Relaxed structures from a DFT study of these cases:
- RuO4 adsorbed on α-cristobalite SiO2(101) with 4.9 Si-H per nm²
- the reaction Si-H* + RuO4 → Si-(RuO4·H)* on α-cristobalite SiO2(101) with 4.9 Si-H per nm²

They can include metastable forms and reference structures, such as a clean host or a free molecule. Learned potentials proposed many of the starting structures, and made any amorphous part.

A slab (H16O60RuSi32, net moment 2 μB), relaxed in r2SCAN+rVV10 with the first 40 atoms held:
109
Lattice="12.8567 0 0 -2.0524 12.6918 0 0 0 25" pbc="T T F"
H 7.08 2.814 6
H 3.353 5.987 6
H -0.375 9.16 6
H 8.755 12.333 6
H 1.73 0.184 6.474
H 10.859 3.357 6.474
H 7.132 6.53 6.474
H 3.405 9.703 6.474
O 5.86 1.102 7.332
O 2.133 4.275 7.332
O 11.262 7.448 7.332
O 7.535 10.621 7.332
Si 6.589 2.542 7.355
Si 2.862 5.715 7.355
Si -0.866 8.888 7.355
Si 8.264 12.061 7.355
Si 2.254 0.295 7.843
O 9.267 0.518 7.774
Si 11.383 3.467 7.843
O 5.539 3.691 7.774
Si 7.656 6.64 7.843
O 1.812 6.864 7.774
Si 3.929 9.813 7.843
O 10.941 10.037 7.774
O 0 2.816 7.898
O 9.129 5.989 7.898
O 5.402 9.162 7.898
O 1.675 12.335 7.898
Si 5.232 0.017 8.345
O 2.383 1.84 8.29
Si 1.505 3.19 8.345
O 11.512 5.013 8.29
Si 10.634 6.363 8.345
O 7.785 8.186 8.29
Si 6.907 9.536 8.345
O 4.058 11.358 8.29
O 7.806 2.577 8.414
O 4.078 5.75 8.414
O 0.351 8.923 8.414
O 9.481 12.096 8.414
Si 9.103 1.719 8.846
Si 5.376 4.892 8.842
Si 1.65 8.065 8.846
Si 10.779 11.238 8.845
O 10.407 2.673 8.865
O 6.68 5.847 8.866
O 2.954 9.019 8.864
O -0.774 12.193 8.865
O 5.261 0.647 9.832
O 1.535 3.814 9.836
O 10.665 6.986 9.836
O 6.945 10.163 9.835
O 8.896 1.126 10.33
O 5.17 4.298 10.327
O 1.456 7.471 10.332
O 10.573 10.645 10.329
Si 4.704 0.379 11.322
O 0.222 2.116 11.333
Si 0.974 3.547 11.324
O 9.358 5.276 11.326
Si 10.103 6.711 11.322
O 5.61 8.457 11.293
Si 6.369 9.888 11.315
O 1.89 11.646 11.33
O 3.672 1.55 11.734
O -0.064 4.714 11.733
O 9.056 7.871 11.73
O 5.329 11.05 11.721
Si 9.501 1.27 11.822
Si 5.784 4.449 11.812
Si 2.049 7.644 11.827
Si -1.68 10.8 11.821
O 10.971 0.608 11.895
O 7.248 3.78 11.894
O 3.52 6.978 11.921
O -0.213 10.134 11.903
O 5.944 6.01 12.221
O 2.2 9.198 12.232
O -1.533 12.353 12.248
Si 12.476 1.003 12.346
O 9.65 2.822 12.254
Si 8.756 4.168 12.343
Si 5.037 7.34 12.303
O 5.918 0.413 12.385
O 2.179 3.581 12.401
O 11.303 6.747 12.404
O 7.558 9.895 12.41
Si 1.294 10.536 12.351
O 8.515 0.499 12.836
Si 3.495 2.736 12.828
O 4.79 3.709 12.842
Si -0.233 5.904 12.827
O 1.059 6.875 12.839
Si 8.888 9.061 12.824
O 10.178 10.036 12.832
Si 5.16 12.236 12.818
H 12.508 1.514 13.724
H 8.785 4.687 13.719
H 1.327 11.051 13.726
O 5.088 7.901 13.844
H 3.316 2.195 14.178
H -0.413 5.36 14.176
H 8.715 8.512 14.172
O 4.942 11.656 14.309
H 5.85 7.704 14.406
Ru 4.651 9.957 15.086
O 3.109 9.421 15.434
O 6.214 9.134 15.789
H 6.507 9.488 16.635
